DFT results

| compound | symmetry | functional | heat of formation [eV/atom] |
|---|---|---|---|
| K3ZnNi2F9 | P4/mmm | r2SCAN+U | -2.73 |
| HfPd7Ge2 | I4/mmm | r2SCAN | -0.64 |